Simulation summary

* CaF2-type CoSi2, at 10 GPa: r²SCAN unit-cell edge length a 5.233 angstrom, crystal density 5.334 g/cm³, nearest-neighbor distance averaged over all atoms 2.266 angstrom, shortest Si–neighbor distance in the first coordination shell 2.266 angstrom, largest Si–ligand distance in the first coordination shell 2.266 angstrom, volumetric change -4.454 % [experiment: CoSi2 (C1, Fm-3m) at ambient pressure: a = 5.35 Å; CoSi2 (cubic, Fm-3m) at ambient pressure: density 4.954 g/cm³]
* orthorhombic Pd1 Pt1 S2 (space group Pmm2): GGA-PBE unit-cell edge length a 3.534 angstrom, cell parameter along the b axis 6.137 angstrom, c-axis length 10.61 angstrom, crystal density 7.918 g/cm³, nearest-neighbor distance averaged over all atoms 2.334 angstrom